{"formula": "InFeCu2S4", "sg": "I-42m", "xc": "DFT (r2SCAN)", "Cu RMS displacement per axis at 298 K [Å]": 0.123, "Fe RMS displacement per axis at 298 K [Å]": 0.098, "In RMS displacement per axis at 298 K [Å]": 0.105, "S RMS displacement per axis at 298 K [Å]": 0.099}
{"formula": "CaAu2S4O16", "sg": "C2/m", "xc": "DFT (r2SCAN)", "Ca RMS displacement per axis at 298 K [Å]": 0.107, "Au RMS displacement per axis at 298 K [Å]": 0.095, "S RMS displacement per axis at 298 K [Å]": 0.100, "O RMS displacement per axis at 298 K [Å]": 0.122}
{"formula": "Cu2HgGeTe3S", "sg": "Cm", "xc": "r2SCAN+rVV10", "Cu RMS displacement per axis at 298 K [Å]": 0.135, "Hg RMS displacement per axis at 298 K [Å]": 0.153, "Ge RMS displacement per axis at 298 K [Å]": 0.102, "Te RMS displacement per axis at 298 K [Å]": 0.109, "S RMS displacement per axis at 298 K [Å]": 0.108}
{"formula": "magnesium hexafluoroantimonate (MgSb2F12)", "sg": "C2", "xc": "r2SCAN+rVV10", "Mg RMS displacement per axis at 298 K [Å]": 0.097, "Sb RMS displacement per axis at 298 K [Å]": 0.091, "F RMS displacement per axis at 298 K [Å]": 0.122}
{"formula": "MnZn4Se5", "sg": "Cm", "xc": "DFT (r2SCAN)", "Zn RMS displacement per axis at 298 K [Å]": 0.117, "Mn RMS displacement per axis at 298 K [Å]": 0.119, "Se RMS displacement per axis at 298 K [Å]": 0.102}
{"formula": "InMnAg2S4", "sg": "I-4", "xc": "DFT (r2SCAN)", "Ag RMS displacement per axis at 298 K [Å]": 0.171, "Mn RMS displacement per axis at 298 K [Å]": 0.130, "In RMS displacement per axis at 298 K [Å]": 0.135, "S RMS displacement per axis at 298 K [Å]": 0.136}
{"formula": "Y2VO8P", "sg": "I-4m2", "xc": "DFT (r2SCAN)", "Y RMS displacement per axis at 298 K [Å]": 0.066, "V RMS displacement per axis at 298 K [Å]": 0.063, "P RMS displacement per axis at 298 K [Å]": 0.064, "O RMS displacement per axis at 298 K [Å]": 0.089}
{"formula": "BaGeB2Se6", "sg": "P1", "xc": "DFT (r2SCAN)", "Ba RMS displacement per axis at 298 K [Å]": 0.131, "Ge RMS displacement per axis at 298 K [Å]": 0.092, "B RMS displacement per axis at 298 K [Å]": 0.096, "Se RMS displacement per axis at 298 K [Å]": 0.097}
{"formula": "Mg2MoO7Se", "sg": "P21", "xc": "DFT (r2SCAN)", "Mg RMS displacement per axis at 298 K [Å]": 0.093, "Mo RMS displacement per axis at 298 K [Å]": 0.088, "Se RMS displacement per axis at 298 K [Å]": 0.088, "O RMS displacement per axis at 298 K [Å]": 0.115}
{"formula": "Cu3MnSe2S2", "sg": "C2", "xc": "DFT (r2SCAN)", "Cu RMS displacement per axis at 298 K [Å]": 0.139, "Mn RMS displacement per axis at 298 K [Å]": 0.125, "Se RMS displacement per axis at 298 K [Å]": 0.123, "S RMS displacement per axis at 298 K [Å]": 0.125}
{"formula": "SrGeS2", "sg": "Pmc21", "xc": "DFT (r2SCAN)", "Sr RMS displacement per axis at 298 K [Å]": 0.100, "Ge RMS displacement per axis at 298 K [Å]": 0.106, "S RMS displacement per axis at 298 K [Å]": 0.103}
{"formula": "Cu3AsSe2S2", "sg": "Fmm2", "xc": "DFT (r2SCAN)", "Cu RMS displacement per axis at 298 K [Å]": 0.124, "As RMS displacement per axis at 298 K [Å]": 0.089, "Se RMS displacement per axis at 298 K [Å]": 0.100, "S RMS displacement per axis at 298 K [Å]": 0.100}
{"formula": "CuAl3Se5", "sg": "P1", "xc": "DFT (r2SCAN)", "Cu RMS displacement per axis at 298 K [Å]": 0.134, "Al RMS displacement per axis at 298 K [Å]": 0.099, "Se RMS displacement per axis at 298 K [Å]": 0.099}
{"formula": "KH2PO3S", "sg": "Cm", "xc": "DFT (r2SCAN)", "K RMS displacement per axis at 298 K [Å]": 0.156, "H RMS displacement per axis at 298 K [Å]": 0.161, "P RMS displacement per axis at 298 K [Å]": 0.108, "O RMS displacement per axis at 298 K [Å]": 0.134, "S RMS displacement per axis at 298 K [Å]": 0.138}
{"formula": "KBPO4F", "sg": "Cc", "xc": "DFT (r2SCAN)", "K RMS displacement per axis at 298 K [Å]": 0.131, "B RMS displacement per axis at 298 K [Å]": 0.089, "P RMS displacement per axis at 298 K [Å]": 0.083, "O RMS displacement per axis at 298 K [Å]": 0.105, "F RMS displacement per axis at 298 K [Å]": 0.122}
{"formula": "barium nitridoborate (Ba3B2N4)", "sg": "P212121", "xc": "DFT (r2SCAN)", "Ba RMS displacement per axis at 298 K [Å]": 0.103, "B RMS displacement per axis at 298 K [Å]": 0.100, "N RMS displacement per axis at 298 K [Å]": 0.123}
{"formula": "SnRbIO6", "sg": "P6322", "xc": "DFT (r2SCAN)", "Rb RMS displacement per axis at 298 K [Å]": 0.133, "Sn RMS displacement per axis at 298 K [Å]": 0.087, "I RMS displacement per axis at 298 K [Å]": 0.081, "O RMS displacement per axis at 298 K [Å]": 0.104}
{"formula": "WCuO3F2", "sg": "P21/m", "xc": "DFT (r2SCAN)", "Cu RMS displacement per axis at 298 K [Å]": 0.092, "W RMS displacement per axis at 298 K [Å]": 0.065, "O RMS displacement per axis at 298 K [Å]": 0.111, "F RMS displacement per axis at 298 K [Å]": 0.105}
{"formula": "ZnCd2O3", "sg": "Imm2", "xc": "DFT (r2SCAN)", "Cd RMS displacement per axis at 298 K [Å]": 0.117, "Zn RMS displacement per axis at 298 K [Å]": 0.104, "O RMS displacement per axis at 298 K [Å]": 0.110}
{"formula": "MnPdTiSe4", "sg": "Cm", "xc": "DFT (r2SCAN)", "Mn RMS displacement per axis at 298 K [Å]": 0.109, "Pd RMS displacement per axis at 298 K [Å]": 0.112, "Ti RMS displacement per axis at 298 K [Å]": 0.100, "Se RMS displacement per axis at 298 K [Å]": 0.101}
{"formula": "GeOSe", "sg": "P21/c", "xc": "r2SCAN+rVV10", "Ge RMS displacement per axis at 298 K [Å]": 0.113, "O RMS displacement per axis at 298 K [Å]": 0.148, "Se RMS displacement per axis at 298 K [Å]": 0.151}
{"formula": "gallium sesquitelluride (Ga2Te3)", "sg": "Cc", "xc": "r2SCAN+rVV10", "Ga RMS displacement per axis at 298 K [Å]": 0.117, "Te RMS displacement per axis at 298 K [Å]": 0.117}
{"formula": "EuGa2As2O7", "sg": "R32", "xc": "DFT (r2SCAN)", "Eu RMS displacement per axis at 298 K [Å]": 0.102, "Ga RMS displacement per axis at 298 K [Å]": 0.096, "As RMS displacement per axis at 298 K [Å]": 0.099, "O RMS displacement per axis at 298 K [Å]": 0.143}
{"formula": "Li7UO6", "sg": "R3", "xc": "r2SCAN+U", "Li RMS displacement per axis at 298 K [Å]": 0.110, "U RMS displacement per axis at 298 K [Å]": 0.060, "O RMS displacement per axis at 298 K [Å]": 0.086}